DFT results

Crystal; Symmetry; Case; Method; Remark; Result
supported Sb_4 cluster on SiC(0001) (4H polytype, one terminal H on every top Si site); -; minimum-energy configuration found, non-reacted with the surface; HSE06+D3(BJ)//r²SCAN+rVV10; the same calculation in r2SCAN+rVV10 missed its lab check; "binding energy per atom against free atoms (positive if bound) 2.47 eV; energy to split into adsorbed clusters of 2 and 2 atoms 3.45 eV"
Hf(NEtMe)4 adsorbed on bare TiN(111), ending in Ti; -; coverage 0.68 per nm², reacted: split into HfC12H29N4 (on Ti) and 3 × H (on Ti), 4 C-H bonds opened and 1 Hf-H bond formed; r²SCAN+rVV10; "this method missed its lab check; the slab's magnetism is unchecked; the slab's magnetism is probably much exaggerated; other products may be lower"; reactive adsorption energy from the gas (negative if exothermic) -8.70 eV
Cu2O; Pn-3m, #224; Cl_{O}–H_{i} complex, charge state -2; r²SCAN; such values missed their lab check, which had only other elements; "initial-state Cu 2p binding-energy shift from the perfect crystal (mean over 2 atoms 4.2 Å from the defect's centre) -1.33 eV; initial-state Cu 2p binding-energy shift from the perfect crystal (mean over 2 atoms 4.4 Å from the defect's centre) -0.83 eV; initial-state Cu 2p binding-energy shift from the perfect crystal (mean over 2 atoms 4.5 Å from the defect's centre) -1.33 eV"
an extra Ga atom in amorphous La2O3; -; mean over cells' lowest sites; r²SCAN; "not checked against measurements; a learned potential made the glass; charge or spin leaves the guest in some cells; a charge between them is left out, as it didn't stay on the guest"; transition level above valence band (+3/+1) 2.62 eV
rutile SnO2; P4_2/mnm, #136; Ca_{Sn}, total magnetic moment 1 μB for q = -1 and 0 μB for q = -2; r²SCAN; -; "mass-weighted displacement ΔQ between the charge states (-1/-2) 0.71 amu^½ Å; largest displacement of an atom between the charge states (-1/-2) 0.02 Å"
GaAs; F-43m, #216; Ga-site Zn at a perfect (undissociated) screw dislocation, Burgers vector 1/2⟨110⟩, line along ⟨110⟩, core structure: glide set, reconstructed with a double period, one defect per 16.0 Å of line; r²SCAN; not checked against measurements; transition level above the bulk valence band (+1/-1, at the core) 0.27 eV
clean β-Si3N4(10-10) slab; -; "surface N atom (bonded to 3 Si; 2.0 Å below the adsorbate-free surface's top heavy atom; one of 2 alike) beside intact adsorbed acetic acid, surface coverage 0.76 nm⁻²"; PBEsol ΔSCF on r²SCAN+rVV10 geometries; "its lab check passed, but had no case like this; at best metastable, as a reacted form is lower; a bond of the surface opens"; "core-level N 1s binding energy (from the vacuum level of the adsorbate-free surface, calibrated to one measured line) 403.32 eV; core-level N 1s binding-energy shift (relative to the substrate's own line) -0.34 eV"
pristine iridium (111) substrate; -; C atom (bonded to N and 3 C) of intact adsorbed tBuNH2, surface coverage 0.98 nm⁻²; r²SCAN ΔSCF on r²SCAN+rVV10 geometries; not checked against measurements; "core-level C 1s binding-energy shift (relative to C bonded to N and 3 C in gaseous tBuNH2, after adding the adsorbate-free surface's work function) 0.19 eV; initial-state part of the C 1s shift (relative to C bonded to N and 3 C in gaseous tBuNH2, after adding the adsorbate-free surface's work function) 2.19 eV; final-state (screening) part of the C 1s shift (relative to C bonded to N and 3 C in gaseous tBuNH2, after adding the adsorbate-free surface's work function) -2.00 eV"
NbSi2; P6_222, #180; vacancy-assisted Au migration, at a Nb lattice site with a paired Nb vacancy, rich limits bounded by the pure elements or by spontaneously forming vacancies, no competing compounds included; optB86b-vdW on r²SCAN geometries; "the same calculation in r2SCAN missed its lab check; an upper bound; diffusion in real samples may be far faster"; "activation energy of diffusion with equilibrium vacancies (Nb-rich) 8.26 eV; activation energy of diffusion with equilibrium vacancies (Si-rich) 6.66 eV"
the aqueous cleavage of the Si-Si bond of SiF3-SiH2BH3⁻ (a cluster model of boron-doped silicon) by water; -; 3 further explicit waters, in pure water, associative path; ωB97M-V/C-PCM//B3LYP-D4; this method missed its lab check; "Gibbs energy of the reactant complex relative to the separated reactants (25 °C) 26.1 kJ/mol; Gibbs energy of the first transition state relative to the separated reactants (Si-O forms and 2 H transfers, 25 °C) 75.2 kJ/mol; Gibbs energy of the intermediate relative to the separated reactants (adduct, 25 °C) 57.5 kJ/mol; Gibbs energy of the second transition state relative to the separated reactants (Si-Si breaks and H transfer, 25 °C) 150.0 kJ/mol; Gibbs energy of the product complex relative to the separated reactants (25 °C) -73.7 kJ/mol"
reaction MoI4(gas) + 4 SiH3Cl(gas) ⟶ MoSi2(solid) + 2 SiCl2(gas) + 6 H2(gas) + 2 I2(gas); -; -; r²SCAN+rVV10//rev-vdW-DF2; this method missed its lab check, putting depositions too far uphill; "electronic reaction energy 3.04 eV; reaction free energy with each gas at 1 bar (200 °C) 0.15 eV; reaction free energy with each gas at 1 bar (300 °C) -0.38 eV; reaction free energy with each gas at 1 bar (400 °C) -0.92 eV"
gas-phase abstraction by OH from Co(acetylacetonate)2, giving Co(CH3C(O)CHC(CH2)O)(acetylacetonate) + H2O; -; acac: acetylacetonate; ωB97X-D3(BJ); -; "C-H distance (reacting bond in the first reactant) 1.10 Å; C-H Mayer bond order (reacting bond in the first reactant) 0.95; Hirshfeld charge on the Co in the first reactant 0.43 e; Hirshfeld charge on the C at the reaction site in the first reactant -0.12 e"
elementary step Rh(CH2CHCH2)(CO)2* → Rh(CH2CHCH2)(CO)* + CO* on Rh(111) in the presence of 7.9 preadsorbed CO per nm²; -; 1.01 nm² of surface per periodic cell; rev-vdW-DF2; -; "Rh-O distance in the transition state (breaking bond) 3.18 Å; magnitude of the transition state's imaginary frequency (rigid slab) 38 cm-1; net Bader charge on the adsorbate in the transition state 0.13 e; zero-point correction to the forward barrier -0.05 eV"
wurtzite BeO; P6_3mc, #186; La_{Be}, charge state +1, free-carrier scattering neglected, defect concentration 1 × 10²⁰ cm⁻³; r²SCAN + T-matrix and Boltzmann transport; "this method missed its lab check on dopants that give free carriers; the defect's scattering is probably a little low"; "lattice thermal conductivity at 300 K (perpendicular to c) 108 W/(m K); lattice thermal conductivity at 300 K (along c) 117 W/(m K)"
AlN; P6_3mc, #186; sodium on the aluminum sublattice at a threading screw dislocation with b = [0001], screw dislocation, b = [0001], line parallel to b, lowest-energy core configuration found, 1 defect per 10.0 Å of dislocation length; HSE06 on r²SCAN geometries; the same calculation in r2SCAN missed its lab check in Si; "binding energy to the dislocation (positive if they attract, Fermi level 1.8 eV above the valence band) 5.74 eV; binding energy to the dislocation (positive if they attract, Fermi level 3.94 eV above the valence band) 3.65 eV"
reaction Sc(MeCp)3* → Sc(MeCp)2* + (MeCp)* on Al/Sc-terminated Al3Sc(111) precovered with 2.5 CH3CH(CH2)CH3 per nm²; -; 2.03 nm² of surface per periodic cell; r²SCAN+rVV10//rev-vdW-DF2; "the same calculation in rev-vdW-DF2 missed its lab check on clean surfaces' barriers; the barrier may be too high, as the path starts above the reactants' lowest state; any barrier to entering the layer is left out; only an estimate, as no saddle converged"; energy of the transition state relative to the gas-phase reactant -0.20 eV
aqueous-phase reaction of F⁻ with Si(SiH3)F2-SiH3 (Si cluster model) that breaks the Si-Si bond; -; no added explicit waters, c(etchant) = 1 mol dm⁻³, via an associative pathway; LC-ωPBE-D3(BJ)/SMD//B3LYP-D4; "this method missed its lab check; with so few waters the separated reactants lie too high, so the etchant seems too reactive"; "Gibbs energy of the reactant complex relative to the separated reactants (25 °C) 17.6 kJ/mol; Gibbs energy of the intermediate relative to the separated reactants (adduct, 25 °C) -84.9 kJ/mol; Gibbs energy of the product complex relative to the separated reactants (25 °C) -0.6 kJ/mol"
near-interfacial nitrogen vacancy in the HfO2/GaN(0001) system; -; 4.1 Å into the GaN from interface 1 (Ga-face (0001) GaN against HfO2), site bonded to 4 Ga; HISS; "one site in one model; a metastable level in HSE06; the same calculation in HSE06 missed its lab check"; "transition level above valence band of GaN (+3/+2) 1.03 eV; transition level above valence band of GaN (+2/+1) 0.92 eV; transition level above valence band of GaN (+1/0) 3.57 eV; transition level above valence band of GaN (0/-1) 3.54 eV"
h-BN; P63/mmc; Al on B's site next to Be on B's site, at the measured lattice, charge -1, atom: N with 2 B at 1.44 to 1.67 Å, 1 Be at 1.62 Å and 1 Al at 1.77 Å, part of the defect; r²SCAN; -; "Bader charge of N (ground state) -2.30 e; change in the Bader charge of N (from the perfect crystal) -0.08 e"
SiO2 on Si(001), model 3; -; Si dangling bond (backed by three Si, a centre of the Pb family) with Al in place of the Si near the interface, in the silicon, 0.9 Å away from interface 1; r²SCAN; "one site in one model; shallow levels aren't counted"; stable charge across the gap of Si 0.00 e
CuAl2; I4/mcm, #140; random distribution of Ti on the Al sublattice, 2.9 defects per 100 lattice sites, i.e. 4% of the Al sublattice; PBEsol; -; "typical distance from Ti to the nearest Ti 5.07 Å; typical distance from Ti to the nearest Cu 2.65 Å; typical distance from Ti to the nearest Al 2.70 Å; typical distance from Cu to the nearest Cu 2.40 Å; typical distance from Cu to the nearest Al 2.52 Å; typical distance from Al to the nearest Al 2.70 Å"
polar Pca2₁ phase of ZrO2 with 6.25 cat.% Mg and compensating vacancies on 3.12% of O sites; -; (001)-oriented film at +2% epitaxial strain, biaxial, one Zr30Mg2O62 special quasirandom structure, uniform switching in which polar layers become spacers and vice versa; r²SCAN; "the same calculation in r2SCAN+rVV10 missed its lab check; real films switch at far lower fields"; "intrinsic coercive field from the path's steepest slope (forward) 42.0 MV/cm; intrinsic coercive field from the path's steepest slope (backward) 18.8 MV/cm"
interstitial-type O defect near the boundary of non-crystalline HfO2 on non-crystalline InGaZnO4; -; 3.8 Å into the amorphous HfO2 from interface 1, bonded to 3 Hf at charge +2, bonded to 1 Ga + 2 Hf + 1 In at charge -2, Fermi level at the VBM of amorphous InGaZnO4, against O2 molecules; r²SCAN; "one site in one model; the defect moves or rebonds away from this site; not checked against measurements"; "formation energy (charge 0) 0.44 eV; formation energy (charge -1) 2.33 eV"
cubic Y2O3; Ia-3, #206; F_{O}–v_{O} complex, charge 0, spin 1/2, about C1 symmetry, nucleus: Y with 6 O at 2.24 to 2.36 Å, 3.76 Å from the atom with the most spin; DD-PBE0 on HSE06 geometries; -; net spin on the atom (in its Voronoi cell) 0.097 electrons